Computed values

GGA-PBEsol predicts that Cs2Li2TiSe4 in C222 has a hole mass (harmonic mean over directions) of 0.940 m_e and a median energy of the optical transitions of 5.304 eV. vdW-DF3-opt1 predicts that rhombohedral Cs4BeAsP in R3m, #160 has a hole mass (harmonic mean over directions) of 1.061 m_e and an energy of mixing from Cs4BeP2 and Cs4BeAs2 in the R-3m structure of 0.434 meV/atom.